| crystal | system | functional | near-Fermi-level density of states (DOS, window half-width ≈ 0.2 eV) [states/eV per atom] |
|---|---|---|---|
| TiGeSi | (010)-oriented slab, film thickness ~8 Å, plane indexed on the ordered lattice, Ta replacing the outermost Ge atoms | PBE | 0.712 |